First-principles data

| Compound | Symmetry | System | Method | Remark | Result | experiment |
|---|---|---|---|---|---|---|
| Bi3Ca3Na | R3c | - | GGA-PBEsol | - | G 7 GPa; Young's modulus (Y) 21 GPa | - |
| Ca3LaIr | P4/mmm | - | r²SCAN | - | volumetric mass density 4.16 g cm⁻³; ΔE vs. competing phases 34 meV/atom; cohesive energy 3.78 eV atom⁻¹; DOS at the Fermi level 0.72 per eV per atom | - |
| BeSi2Tc5 | I4/mcm | (001) surface plane | r²SCAN | - | surface energy per unit area 2.4 J/m2 | - |
| LiTa3O8 | C2/c | - | Boltzmann equation in the hybrid HSE06 | - | off-diagonal share of the lattice thermal conductivity at room temperature in an HSE06 BTE calculation 19.92 %; κ_ph anisotropy ratio (max/min, 300 K, HSE06-BTE) 1.37; κ_L along the lowest-κ_L direction (HSE06, 300 K) 2.40 W/m-K; mean relative phonon linewidth at room temperature (BTE, HSE06) 4.16 %; mean phonon thermal conductivity at room temperature from Boltzmann transport with the HSE06 hybrid functional 2.76 W/m-K | - |
| Ca3Co2O6 | R-3c | - | r²SCAN | - | G 66 GPa; Young's modulus (Y) 171 GPa | - |
| PPb | Fm-3m | - | r²SCAN | - | ΔH_f 0.1 eV atom⁻¹ | - |
| ordered BeSe0.5S0.5 | I-42d | - | r²SCAN+rVV10 | - | ΔH_f -1.1 eV atom⁻¹ | - |
| MoN2Re2 | R-3m | - | Meep, on r²SCAN | - | wire grid polarizer contrast ratio at 365 nm 37.3 dB; pass-axis transmittance of the wire grid at 365 nm 63 % | - |
| SnO2 (tin dioxide) | Pbca | temperature: 300 | Boltzmann equation in r²SCAN | - | average κ_L (r2SCAN, 300 K) 19.35 W/m-K; κ_lat along the lowest-conductivity axis (T = 300 K, BTE, r²SCAN) 17.99 W/m-K; κ_L,max/κ_L,min at room temperature (r2SCAN, BTE) 1.12; mean phonon Γ/ω (r2SCAN, 300 K) 0.8 %; r2SCAN BTE coherent share of κ_lat at room temperature 2.00 % | SnO2 (P42/mnm): thermal conductivity 0.302 W/(cm K) (ceramic, 310.5 K, 98 wt% SnO2, bulk density 6.56 g/cm3) |
| DyInPt | P-62m | - | r²SCAN | 4f moments left out | net magnetic moment μ 0.0 μB per atom | - |
| CaH3K | Pnma | wavelength: 193, thickness: 2000, diameter: 80, bias: 5, gap: HSE06, bands: semilocal | a photodiode's simulation (drift-diffusion, with HSE06's gap and AMSET on r²SCAN's bands) | - | bandwidth (BW) as a photodiode 2.72 GHz; quantum efficiency under 193 nm illumination 100 %; bandwidth-efficiency product (BEP) 2.72 GHz; saturation current density J_sat 229.6 A/cm² | - |
| CoGaMnV | F-43m | (100) surface plane | r²SCAN | - | surface energy per unit area 2.0 J/m2 | - |
| C3TiV2 | Immm | (130) surface plane | r²SCAN | - | work function 4.0 eV | - |
| Ba2C12HF | P-6m2 | - | r²SCAN | - | volume per atom 11 Å³ per atom | - |
| ordered Rb2Te1.5S1.5 | P1 | (011) surface plane | r²SCAN+rVV10 | - | surface energy per unit area 0.3 J/m2 | - |
| GaLiMo2O8W | Cmc21 | - | r²SCAN with the gap of HSE06, with independent particles | - | 633 nm k value of the film 0.00; film RI at 633 nm 2.55 | - |
| AlB4Dy | P6/mmm | - | r²SCAN | - | ΔH_f -0.3 eV atom⁻¹ | - |
| AlCrGe | Fdd2 | - | r²SCAN | - | volumetric mass density 5.70 g cm⁻³; ΔE vs. competing phases 108 meV/atom; cohesive energy 3.70 eV atom⁻¹; DOS at the Fermi level 0.39 per eV per atom | - |
| zinc-blende AlP | F-43m | - | HSE | - | net magnetic moment μ 0.0 μB per atom | - |
| FeNiPt | Imm2 | - | r²SCAN | - | volumetric mass density 13.39 g cm⁻³; ΔE vs. competing phases 46 meV/atom; cohesive energy 5.23 eV atom⁻¹; DOS at the Fermi level 0.53 per eV per atom | - |
| GaLiSb4 | F222 | - | r²SCAN+rVV10 | - | net magnetic moment μ 0.0 μB per atom | - |
| BeSnN2 | I-42d | - | r²SCAN+rVV10 | - | net magnetic moment μ 0.0 μB per atom | - |
| NaVO2 | R-3m | - | r²SCAN+U | - | G 83 GPa; Young's modulus (Y) 205 GPa | - |
| Al2CaGeO6 | P21/c | - | r²SCAN, without spin-orbit coupling, over all directions | - | electron effective mass m* 0.44 m_e | - |